Computed values

At the r²SCAN+SOC level, the (100) surface of NbWMo4 (Cmm2) (7.9 Å film) shows a DOS near EF (about ±0.2 eV) of 0.814 states/eV per atom. At the DFT (PBEsol) level, a (100) film of CaNiPN (about 7 Å thick (on the ordered crystal's own axes), with Ba for the outermost Ca) shows a DOS near EF (about ±0.2 eV) of 0.396 states/eV per atom. At the DFT (PBEsol) level, a (101)-oriented IrIn2 surface (I4/mcm, no. 140) (d_slab = 12.8 Å) shows a DOS near EF (about ±0.2 eV) of 0.535 states/eV per atom. According to DFT (r2SCAN), CaRh2GaGe (P4/nmm, no. 129) has a DOS near EF (about ±0.2 eV) of 0.376 states/eV per atom.